First-principles data

Compound	Symmetry	Case	Functional	Remark	Result
monoclinic HfO2	-	Sr_{Hf}-V_{O} pair, on the O site with 3 Hf neighbours at a mean 2.08 Å, net spin 0 μB at charge +2 and 1 μB at charge +1, in a metastable form at charge +2	HSE06	may be a broken-symmetry spin state; one charge is never the lowest (negative U); such values missed their lab check	relaxation energy in charge state +1, from the equilibrium geometry of charge state +2 1.25 eV
monoclinic ZrO2	-	C_{i} center, net spin 0 μB at charge +4 and 1 μB at charge +3, in a metastable form at charge +3	HSE06	one charge is never the lowest (negative U); such values missed their lab check	relaxation energy in charge state +4, from the equilibrium geometry of charge state +3 2.09 eV; Huang–Rhys factor S for relaxation in charge state +4 from the geometry of charge state +3 39; accepting-mode phonon energy ħΩ for charge state +4, along the +4/+3 configuration coordinate 51 meV; relaxation energy in charge state +3, from the equilibrium geometry of charge state +4 1.47 eV; Huang–Rhys factor S for relaxation in charge state +3 from the geometry of charge state +4 26; accepting-mode phonon energy ħΩ for charge state +3, along the +4/+3 configuration coordinate 52 meV
diamond (C)	-	Y_{C} center, net spin 1 μB at charge 0 and 0 μB at charge -1	HSE06	such values missed their lab check	relaxation energy in charge state 0, from the equilibrium geometry of charge state -1 0.46 eV; Huang–Rhys factor S for relaxation in charge state 0 from the geometry of charge state -1 16; accepting-mode phonon energy ħΩ for charge state 0, along the 0/-1 configuration coordinate 28 meV; relaxation energy in charge state -1, from the equilibrium geometry of charge state 0 0.41 eV; Huang–Rhys factor S for relaxation in charge state -1 from the geometry of charge state 0 23; accepting-mode phonon energy ħΩ for charge state -1, along the 0/-1 configuration coordinate 18 meV
diamond cubic Si	Fd-3m	Zn on Si's site next to Zn on Si's site, net spin 1 μB at charge -1 and 0 μB at charge -2	HSE06	such values missed their lab check	relaxation energy in charge state -1, from the equilibrium geometry of charge state -2 0.04 eV; Huang–Rhys factor S for relaxation in charge state -1 from the geometry of charge state -2 2.0; accepting-mode phonon energy ħΩ for charge state -1, along the -1/-2 configuration coordinate 21 meV; relaxation energy in charge state -2, from the equilibrium geometry of charge state -1 0.06 eV; Huang–Rhys factor S for relaxation in charge state -2 from the geometry of charge state -1 2.5; accepting-mode phonon energy ħΩ for charge state -2, along the -1/-2 configuration coordinate 23 meV
rutile (TiO2)	-	Fe_{Ti} center, net spin 5 μB at charge -1 and 4 μB at charge -2	DD-r2SCAN	depends on the cell's size; from an extrapolated curve; such values missed their lab check	relaxation energy in charge state -2, from the equilibrium geometry of charge state -1 0.76 eV; Huang–Rhys factor S for relaxation in charge state -2 from the geometry of charge state -1 19
β-Si3N4	P63/m	B on Si's site next to C on Si's site, net spin 2 μB at charge +1 and 1 μB at charge 0, in a metastable form at charge +1	HSE06	from an extrapolated curve; such values missed their lab check	relaxation energy in charge state +1, from the equilibrium geometry of charge state 0 0.75 eV; Huang–Rhys factor S for relaxation in charge state +1 from the geometry of charge state 0 11
corundum (Al2O3)	-	Si_{Al} center, net spin 1 μB at charge 0 and 0 μB at charge -1, in a metastable form at charge 0	DD-r2SCAN	it has rearranged away from the named sites; one charge is never the lowest (negative U); such values missed their lab check	relaxation energy in charge state 0, from the equilibrium geometry of charge state -1 2.09 eV; Huang–Rhys factor S for relaxation in charge state 0 from the geometry of charge state -1 32; accepting-mode phonon energy ħΩ for charge state 0, along the 0/-1 configuration coordinate 60 meV; relaxation energy in charge state -1, from the equilibrium geometry of charge state 0 2.20 eV; Huang–Rhys factor S for relaxation in charge state -1 from the geometry of charge state 0 29; accepting-mode phonon energy ħΩ for charge state -1, along the 0/-1 configuration coordinate 70 meV
zinc blende GaP	-	Pd_{Ga} center, net spin 1 μB at charge -2 and 0 μB at charge -3	HSE06	such values missed their lab check	relaxation energy in charge state -2, from the equilibrium geometry of charge state -3 0.18 eV; Huang–Rhys factor S for relaxation in charge state -2 from the geometry of charge state -3 9.9; accepting-mode phonon energy ħΩ for charge state -2, along the -2/-3 configuration coordinate 17 meV; relaxation energy in charge state -3, from the equilibrium geometry of charge state -2 0.17 eV; Huang–Rhys factor S for relaxation in charge state -3 from the geometry of charge state -2 9.4; accepting-mode phonon energy ħΩ for charge state -3, along the -2/-3 configuration coordinate 16 meV